DFT results

crystal	symmetry	system	functional	surface formation energy [J m⁻²]
(100) ScIn(AsO₄)₂ surface	I4̄m2	terminated by 2 O over ScInAs₂O₄	r²SCAN	0.6
(150) SmMnSi₂ surface	Cmcm	terminated by Mn over 2 Si	r²SCAN	1.2
MoO3	Pna21	(110) surface, ending in half a plane of O over half a plane of O and Mo2O3	r²SCAN	0.3
(110) Heusler LuNi₂Sn surface	-	terminated by LuNi₂Sn over LuNi₂Sn	r²SCAN	1.3
ZrPtGe	Pnma	(001) surface, ending in Pt over Ge	r²SCAN	1.9
(112̄0) sodium metathioborate surface	R3̄c	terminated by Na₂S over S	r²SCAN	0.3
(101̄) Ba₃NF₃ surface	P2₁/m	terminated by F over F and Ba	r²SCAN	0.3
(110) Ba₄Ti₃O₁₀ surface	Fmm2	terminated by half a plane of O over half a plane of O, BaO, Ti, half a plane of O and BaO	r²SCAN	1.1
CoGa4	Im-3m	(100) surface, ending in half a plane of Co over 4 Ga	r²SCAN	1.1
(001) RbCaFe₄As₄ surface	P4/mmm	terminated by half a plane of Rb over As	r²SCAN	0.4
(100) MnCu₄Sn surface	F4̄3m	terminated by half a plane of Mn over 2 Cu	r²SCAN	1.4
(001) Sr₃Sn₂O₇ surface	I4/mmm	terminated by O over Sr	r²SCAN	0.9
(102) YPdGa₂Al₄ surface	P4/mmm	terminated by Al over Ga	r²SCAN	1.1
Ni2GeSi	P21/m	(100) surface, ending in half a plane of Ni over Si	r²SCAN	2.1
(0001) BaAuP surface	P6₃/mmc	terminated by half a plane of Ba over AuP	r2SCAN+rVV10	1.1
(010) TbCuS₂ surface	P2₁/c	terminated by Tb over S	r²SCAN	1.0